Calculated properties

DD-PBE0 on HSE06 geometries run on rutile TiO2, Ag_Ti defect, charge -2, spin 1/2, about C2h symmetry, nucleus: Ti with 6 O at 1.81 to 2.03 Å, 2.95 Å from the atom with the most spin, mean of 2 alike finished: net spin on the atom (in its Voronoi cell) = -0.006 electrons
r2SCAN on HSE06 geometries run on α-Al2O3 in R-3c, Ca_Al-Zr_Al associate, charge +1, spin 1/2, about C1 symmetry, nucleus: Al with 6 O at 1.85 to 1.98 Å, 1.87 Å from the atom with the most spin finished: net spin on the atom (in its Voronoi cell) = -0.004 electrons
DD-PBE0 on HSE06 geometries run on zircon-type ZrSiO4, N_O-N_O associate, charge +1, spin 1/2, about C1 symmetry, nucleus: Si with 3 O at 1.60 to 1.61 Å and 1 N at 1.78 Å, 1.78 Å from the atom with the most spin (remark: a lower, rearranged state exists) finished: net spin on the atom (in its Voronoi cell) = 0.011 electrons
PBEsol on HSE06 geometries run on beta-Si3N4, Mg_Si-Ti_Si associate, charge -1, spin 1/2, about C1 symmetry, nucleus: Ti with 4 N at 1.77 to 1.91 Å, part of the defect, 4.59 Å from the atom with the most spin finished: net spin on the atom (in its Voronoi cell) = -0.001 electrons